Calculated properties

Formula	Symmetry	System	Method	Calculated E_gap [eV]	experiment
PdAg2O2	Immm, #71	at the r2SCAN geometry	QSGW	1.64	-
Li2PbGeS4	I-42m	on the r2SCAN structure	B3LYP	3.45	band gap 2.41 eV (tetragonal)